1. orthorhombic Ca<sub>3</sub>Ti<sub>2</sub>O<sub>7</sub>(100)/cubic barium oxide (100) interface: r2SCAN+rVV10 interfacial work of separation 1.46 J m⁻², minimum interfacial distance 2.44 Å, interface dipole potential 0.791 eV
2. cubic PrCd(111)/cubic SiC<sub>2</sub>N<sub>4</sub>(111) interface: r2SCAN+rVV10 minimum interfacial distance 2.42 Å, interface dipole potential -0.841 eV